1. the gas-phase ligand exchange HfHCl3 + AlH3 → HfH2Cl2 + AlH2Cl: collision-limit rate theory on CCSD(T)//ωB97X-D3(BJ) (remark: not checked against measurements; no saddle was found, and the real rate may be far lower; the pair may be trapped as a complex) log10 of an upper bound on the rate constant in cm³ molecule⁻¹ s⁻¹ (100 °C, high-pressure limit) -15.5, log10 of an upper bound on the rate constant in cm³ molecule⁻¹ s⁻¹ (200 °C, high-pressure limit) -13.9, log10 of an upper bound on the rate constant in cm³ molecule⁻¹ s⁻¹ (300 °C, high-pressure limit) -12.9, log10 of an upper bound on the rate constant in cm³ molecule⁻¹ s⁻¹ (400 °C, high-pressure limit) -12.1
2. Ge dangling bond backed by two Ge atoms and one Si atom near the interface of SiO2 on Si0.25Ge0.75(001) at its own lattice constant, 0.5 Å into the Si0.25Ge0.75 from interface 2, total charge 0, reaction: Ge-H → H in one of that atom's back bonds: HSE06 (remark: one path at one site in one model; the products have a lower arrangement; this method missed its lab check) reverse barrier 0.11 eV, reaction energy (final less initial state) 1.35 eV
3. Al diffusion along the Σ3 (112)[1-10] symmetric tilt grain boundary in fcc Rh: PBEsol (remark: the same calculation in r2SCAN missed its lab check) segregation energy from its most stable site in bulk Rh (negative if bound) -0.11 eV
4. GaN, Mo_{i} defect, charge q = +2, electron spin 1, symmetry ≈ Cs: r2SCAN on HSE06 geometries net spin on all the Ga atoms 0.11 electrons, net spin on all the Mo atoms 1.44 electrons, net spin on all the N atoms 0.44 electrons
5. Br2-induced oxidation in water of the Al–P linkage in an Al(OH)2(H2O)–PH2 cluster representing AlP, with 3 extra water molecules treated explicitly, 1 mol L⁻¹ etchant, oxidation via a multistep mechanism: r2SCAN-D4/SMD//B3LYP-D4 (remark: this method missed its lab check; the change with temperature is unreliable; rough, as its top isn't a saddle; the metal has fewer neighbors than in many solids, so may react far more easily than its film; the metal may hold too few waters; ωB97M-V's barriers on metals are below measured ones) log10 of the Eyring rate per bond in s⁻¹ (80 °C, 1 mol/L of etchant) 11.7
6. Ge, nearest-neighbor V_{Ge}–V_{Ge} pair, lowest formation energy configuration for each q: HSE06 (remark: the spin is unsure) transition level above valence band (0/-2) 0.18 eV, pressure coefficient of the transition level's height above the valence band (0/-2) -7 meV/GPa, pressure coefficient of the transition level's depth below the conduction band (0/-2) 58 meV/GPa
7. Ag at the (10-13)[1-210] symmetric tilt grain boundary in hcp Ru, one solute atom per 0.67 nm²: RPBE (remark: only its sign in r2SCAN was checked against measurements) Rice-Wang change in the work of separation per solute atom (negative if embrittling) (solute left where the cleavage finds it) -1.59 eV
8. α-cristobalite SiO2(101) with 4.9 single silanols per nm², reaction O-V(NMe2)3* + H2O + H2O → O-V(NMe2)2(OH)* + HNMe2 + H2O (co-reactant's ligand exchange; following O-H* + V(NMe2)4 → O-V(NMe2)3* + HNMe2; the grafted V is bonded to one O of the surface), 1.63 nm² cell: transition-state theory on HSE06-D3(BJ)//r2SCAN+rVV10 (remark: r2SCAN+rVV10 missed its lab check on barriers; the products lie above the transition state; the reference surface isn't in its lowest form; the reference surface relaxed to a lower form) log10 of the rate constant of crossing the barrier in s⁻¹ (from the adsorbed state, 100 °C) 4.7, log10 of the rate constant of crossing the barrier in s⁻¹ (from the adsorbed state, 200 °C) 5.7, log10 of the rate constant of crossing the barrier in s⁻¹ (from the adsorbed state, 300 °C) 6.3, log10 of the rate constant of crossing the barrier in s⁻¹ (from the adsorbed state, 400 °C) 6.8
9. Ga3AlP4 (P-43m), Na on Ga's site, an ordered alloy, in the growth that favours it most, with chemical potentials relative to the elements of -0.71 eV for Na and -0.74 eV for Ga: r2SCAN with HSE06 band edges (remark: not checked against measurements) formation energy with Fermi level at valence band top (charge 0) 3.35 eV, formation energy with Fermi level at valence band top (charge -2) 4.72 eV, formation energy with Fermi level in mid gap 2.43 eV
10. the reaction Si3H8* → SiH3SiH2* + SiH3* on Ru/Si-terminated CsCl-type RuSi(110) precovered with 7.2 Cl per nm², 0.97 nm² cell: harmonic transition-state theory on r2SCAN+rVV10//rev-vdW-DF2 (remark: the same calculation in rev-vdW-DF2 missed its lab check on clean surfaces' barriers; the surface itself rearranges; the layer rearranges into a higher form than its reference, and a lower one may exist; it may split as it lands; only an estimate, as no saddle converged) log10 of the forward rate constant in s⁻¹ (200 °C) 5.0, log10 of the forward rate constant in s⁻¹ (300 °C) 6.4, log10 of the forward rate constant in s⁻¹ (400 °C) 7.3
11. hexagonal La2O3, nearest-neighbor Ge_{La}–Ge_{La} pair, charge +1, spin 1/2, about C1 symmetry, nucleus: O with 5 La at 2.42 to 2.82 Å, 3.31 Å from the atom with the most spin, mean of 2 alike: r2SCAN on HSE06 geometries (remark: this charge is never the stable one; in a test radical the isotropic part was over 25% off the all-electron value) isotropic ¹⁷O hyperfine coupling a -11.7 MHz, axial ¹⁷O hyperfine coupling b (A∥ = a + 2b) -4.20 MHz
12. first transition state in the aqueous cleavage of the Ge-O bond of Ge(OH)3-OSiH3 (a cluster model of SiGe's oxide) by OH⁻, 6 further explicit waters, etchant at 1 mol/L, associative path; at this point: Ge-O forms: B3LYP-D4/C-PCM Ge-O distance (bond to the leaving group) 1.810 Å, magnitude of the imaginary frequency 90 cm-1, Ge-O distance (forming bond) 2.399 Å, angle between the forming bond and the bond to the leaving group 175 degrees
13. OH/H-terminated Si(100)-(2×1) (one of each per dimer, all OH on the same side of the dimer row), Si atom (in C4H12NSi; bonded to 2 H and N, and to O of the surface) of the adsorbed product of the step O-H* + SiH2(NEt2)2 → O-SiH2(NEt2)* + HNEt2, surface coverage 0.85 nm⁻²: r2SCAN ΔSCF on r2SCAN+rVV10 geometries (remark: not checked against measurements; the surface is metastable, as it has a lower form; the product may have lower forms) core-level Si 2p3/2 binding-energy shift (relative to Si bonded to 2 H and 2 N in gaseous SiH2(NEt2)2) -0.01 eV, initial-state part of the Si 2p3/2 shift (relative to Si bonded to 2 H and 2 N in gaseous SiH2(NEt2)2) 1.20 eV, final-state (screening) part of the Si 2p3/2 shift (relative to Si bonded to 2 H and 2 N in gaseous SiH2(NEt2)2) -1.21 eV
14. an O vacancy with added S near the interface of amorphous SiO2 on amorphous InGaZnO4, 3.3 Å into the amorphous InGaZnO4 from interface 1: HSE06 (remark: one site in one model; shallow levels aren't counted; the passivant doesn't stay bonded at the defect; includes a wider rearrangement of the stack; a more oxidized form may be more stable) stable charge with the Fermi level at the VBM of amorphous InGaZnO4 6 e, stable charge with the Fermi level at the CBM of amorphous InGaZnO4 0.00 e
15. HF/H3O⁺ attack on the Si-N bond of Si(NH2)2-NH in the cyclic Si3N4 model cluster Si(NH2)2NH(SiH2NH)3 in aqueous solution, with 3 extra water molecules treated explicitly, 1 mol L⁻¹ preassembled etchant, via an associative pathway: r2SCAN-D4/SMD//B3LYP-D4 (remark: this method missed its lab check; another path, with a much lower barrier, may be taken instead; ωB97M-V's Si-N barriers are far below those from measured etch rates) Gibbs energy barrier at 25 °C (largest rise from the reactants or any minimum reached first) 40.9 kJ/mol, log10 of the Eyring rate per bond in s⁻¹ (25 °C, 1 mol/L of preassociated etchant) 5.6
16. amorphous GeSe2 network, reaction Se-Se + HCl → Se-Cl + H-Se of one molecule with one Se-Se bond, at one 2.4 Å bond picked for a low transition state, with the attacked Se bonded to 1 Ge and 1 Se, and the leaving Se to 1 Ge and 1 Se at an angle of 94° to the bond: r2SCAN+rVV10 (remark: this method missed its lab check on reaction energies; a learned potential made the glass) free energy of reaction (each gas at 1 bar, 25 °C) 1.20 eV, free energy of reaction (each gas at 1 bar, 400 °C) 1.73 eV, free energy of reaction (each gas at 1 bar, 900 °C) 2.41 eV
17. zinc-blende GaAs (F-43m), Os on Ga's site, charge 0, spin 1/2, about C3v symmetry, nucleus: As with 4 Ga at 2.45 Å, 6.12 Å from the atom with the most spin, mean of 3 alike: r2SCAN on HSE06 geometries (remark: sensitive to the k-mesh) net spin on the atom (in its Voronoi cell) 0.009 electrons
18. Ni, diffusion of interstitial He, path: the lowest for long-range travel: RPBE (remark: it may have changed its form; this method missed its lab check) migration barrier at +2% biaxial strain in the (111) plane in the most favourable orientation 0.096 eV
19. HCHO(ads) → CH2(ads) + O(ads) on MeCp-covered Ir(111) (1.9 MeCp/nm²), 1.61 nm² surface supercell: optB88-vdW//rev-vdW-DF2 (remark: the same calculation in rev-vdW-DF2 missed its lab check on clean surfaces' barriers; an adsorbed state may be short-lived) reverse activation barrier from the separately adsorbed products 1.13 eV
20. SiC (P63mc), Mg on Si's site at the C core of the basal 90° Shockley partial, 4H polytype, Burgers vector 1/3⟨1-100⟩, line along ⟨11-20⟩, glide plane (0001), core structure: glide set, with the double-period reconstruction, one defect per 12.3 Å of line: HSE06 on r2SCAN geometries (remark: the same calculation in r2SCAN missed its lab check in Si) binding energy to the dislocation (positive if they attract, Fermi level 0.49 eV above the valence band) 2.02 eV, binding energy to the dislocation (positive if they attract, Fermi level 2.91 eV above the valence band) 0.98 eV
21. hexagonal GaN (P63mc) with Al substituting for 2.78% of the Ga atoms (1.2×10²¹ cm⁻³), regularly spaced neutral dopants, constrained to the pristine r2SCAN cell, no SO coupling: TASK on r2SCAN geometries (remark: not checked against measurements) number of free carriers per dopant in the host's bands 0.00
22. cubic Y2O3, Fe_{Y} defect, lowest formation energy configuration for each q: HSE06 (remark: not checked against measurements) relaxation volume (charge -1, Fermi level at the valence band top) -4.4 Å³, relaxation volume (charge -1, Fermi level at the conduction band bottom) -9.0 Å³
23. gaseous BMe2(CH2Ph), name: (benzyl)dimethylborane: PBE0-D3(BJ)//ωB97X-D3(BJ) vertical ionization energy 8.38 eV, adiabatic ionization energy 8.10 eV
24. ZnO, C_{i} defect, q = +1, 1 unpaired spin, defect density 1e20 cm⁻³, without phonon-carrier scattering: PBEsol (partly with r2SCAN force constants) + T-matrix and Boltzmann transport (remark: the same calculation in r2SCAN missed its lab check on dopants that give free carriers; the defect's scattering is probably a little low; leaves out scattering by the defect's spin or reorientation; from a small supercell, whose images affect the defect strongly; the longest shear waves are probably too slow; rough, as an atom is too loosely held to be harmonic) mean phonon-defect scattering rate from the force-constant change alone (0.5 THz) 0.10 ns⁻¹, mean phonon-defect scattering rate from the force-constant change alone (1 THz) 1.2 ns⁻¹